Computed values

Crystal	System	Theory	Remark	E<sub>C</sub> − E<sub>F</sub> at the interface that the polarisation points away from [eV]	Electron Schottky barrier height with polarization pointing toward the interface [eV]	Hole barrier Φ<sub>h</sub> at the interface with negative bound polarization charge [eV]	Schottky barrier for holes Φ<sub>Bp</sub> (P toward the contact) [eV]
orthorhombic (Pca2_1) Hf<sub>0.5</sub>Zr<sub>0.5</sub>O<sub>2</sub>(111) ferroelectric capacitor with Ru(0001) electrodes at zero bias	hcp ruthenium strained onto a cation-ordered film of 6 cation planes, sharp-interface monodomain model, P relative to the cubic CaF₂-type structure, 1/2 hydrogen atom inserted per terminal cation at the upper interface, polarized from top to bottom	LDA on r2SCAN+rVV10 geometries	the same calculation in HSE06 missed its lab check	1.54	1.68	2.42	2.27